We ran r²SCAN on LuSi (#63) and found that its imaginary part of the interband dielectric function at 0.5 eV is 7.0, its imaginary part of the interband dielectric function at 0.75 eV is 16, its imaginary part of the interband dielectric function at 1 eV is 23, its imaginary part of the interband dielectric function at 1.25 eV is 16, its imaginary part of the interband dielectric function at 1.5 eV is 12 and its imaginary part of the interband dielectric function at 2 eV is 12.
We ran r²SCAN on antiperovskite Ni3PdN and found that its imaginary part of the interband dielectric function at 0.5 eV is 81, its imaginary part of the interband dielectric function at 0.75 eV is 47, its imaginary part of the interband dielectric function at 1 eV is 33, its imaginary part of the interband dielectric function at 1.25 eV is 21, its imaginary part of the interband dielectric function at 1.5 eV is 14 and its imaginary part of the interband dielectric function at 2 eV is 11.